{"compound": "orthorhombic Ba₂ScInO₅", "space_group": "Pmc2₁, No. 26", "method": "DFT (r2SCAN)", "volume [Å³ per atom]": 16.0}
{"compound": "hexagonal La₃WO₆(BO₃)", "space_group": "P6₃, No. 173", "system": "ion: Cu, by: interstitial, directions: 1", "method": "r²SCAN (on a learned potential's structures, which DFT didn't relax again where its forces were small, with any size correction from that potential's own relaxations)", "migration barrier for interstitial Cu [eV]": 0.98}
{"compound": "(0001) rhombohedral ScRh₄Tl₄ surface", "space_group": "R3̄m, No. 166", "method": "RPBE", "adsorption energy of H by RPBE [eV]": 0.02, "adsorption energy of CH3 by RPBE [eV]": 1.30, "adsorption energy of H less that of CH3 by RPBE [eV]": -1.28}
{"compound": "orthorhombic TaNiAs", "space_group": "Pnma, No. 62", "method": "DFT (r2SCAN)", "density [g/cm³]": 12.41, "energy above competing phases [meV/atom]": 30, "cohesive energy [eV/atom]": 5.61, "states at Fermi level [per eV per atom]": 0.12}
{"compound": "10 µm of 3C-C, doped to 1e16 cm⁻³", "method": "Quantum ESPRESSO (PBE)", "remark": "an upper limit", "log10 of the tunnelling current at breakdown [A/cm²]": -20}
{"compound": "cubic AgAl₅S₈", "space_group": "F4̄3m, No. 216", "method": "r²SCAN+rVV10", "net magnetic moment [μB per atom]": 0.00}
{"compound": "Ir-covered Rh(111) at a strain of −1.5%", "method": "VASP (RPBE)", "d-band centre [eV]": -2.09, "lowest exchange energy with the second layer [eV]": -0.01, "height of OH above the scaling line [eV]": 0.10, "overpotential of oxygen reduction [V]": 0.900, "overpotential of hydrogen evolution [V]": 0.18}
{"compound": "BaSr2Pt3", "space_group": "Cmcm", "system": "(010) surface", "method": "r²SCAN+rVV10", "surface energy [J/m²]": 0.69}
{"compound": "cubic Cs₂BeTiO₄", "space_group": "F4̄3m, No. 216", "method": "DFT (r2SCAN)", "theoretical band gap [eV]": 4.90}
{"compound": "tetragonal LaIrAgSn₂", "space_group": "P4/nmm, No. 129", "method": "DFT (r2SCAN)", "volume [Å³ per atom]": 23.3}
{"compound": "trigonal Zr₂HgPbN", "space_group": "P3̄m1, No. 164", "method": "DFT (r2SCAN)", "net magnetic moment [μB per atom]": 0.00}
{"compound": "orthorhombic Y₃BiO₄Br₄", "space_group": "Pmm2, No. 25", "method": "DFT (r2SCAN)", "volume [Å³ per atom]": 21.3}
{"compound": "InP (dopant: Cd, dopant density: 1.2×10¹⁵/cm³, applied strain: +0.52%)", "method": "VASP (PBEsol)", "binding energy [meV]": 37.1, "rms radius [nm]": 2.77, "freeze-out temperature [K]": 73.7}
{"compound": "olivine-type LiInSiO₄", "method": "DFT (r2SCAN)", "density [g/cm³]": 4.60, "energy above competing phases [meV/atom]": -10, "cohesive energy [eV/atom]": 5.36}
{"compound": "(001) orthorhombic La₂RuTl surface", "space_group": "Pmmn, No. 59", "method": "r²SCAN+rVV10", "surface energy [J/m²]": 0.66}
{"compound": "X2-Sc2SiO5", "space_group": "C2/c", "method": "DFT (r2SCAN)", "formation energy [eV per atom]": -3.56}
{"compound": "orthorhombic DyMgSi", "space_group": "Pnma, No. 62", "method": "DFT (r2SCAN)", "volume [Å³ per atom]": 21.4}
{"compound": "V6O2N", "space_group": "P-31m", "method": "DFT (r2SCAN)", "volume [Å³ per atom]": 10.5}
{"compound": "tetragonal MgHgGeS₄", "space_group": "I4̄, No. 82", "method": "hybrid DFT (HSE06)", "theoretical band gap [eV]": 2.67}
{"compound": "CN|Si2|Br at +2% strain with 20×10¹² electrons per cm²", "method": "VASP (PBE, rigid bands)", "gate voltage [V]": -1.59, "capacitance-equivalent thickness [nm]": 1.72}
{"compound": "Ti Σ7(21-30) with two Re", "method": "VASP (PBEsol)", "work of separation [J/m²]": 4.03, "segregation energy [eV per solute]": -1.04}
{"compound": "orthorhombic Be₃Te₂Se", "space_group": "Cmc2₁, No. 36", "method": "hybrid DFT (HSE06)", "volume [Å³ per atom]": 20.5}
{"compound": "SnS, doped with 10^18.75 cm⁻³ Na, grown at 500 °C with anion share 1", "method": "VASP (PBEsol with hybrid band edges)", "log10 of the holes per cm³": 19.33, "acceptor level [eV]": 0.00140, "log10 of the compensating charge per cm³": 12.5, "supersaturation [eV]": -0.413}
{"compound": "rhombohedral KSbO₃", "space_group": "R3̄, No. 148", "method": "hybrid DFT (HSE06)", "theoretical band gap [eV]": 4.61}